{"formula": "Mo diffusion along the coincidence interface of Rh(111) with N-terminated TiN(111)", "case": "matched at 16:13 surface cells, rotated by 13.9°, TiN strained by -0.4% and -0.4%", "xc": "PBEsol", "remark": "the same calculation in r2SCAN missed its lab check; an idealized interface", "migration barrier of the pair of substitutional Mo and a vacancy on Rh sites (along [-101]) [eV]": 2.65, "migration barrier of the pair of substitutional Mo and a vacancy on Rh sites (along [1-21]) [eV]": 2.65}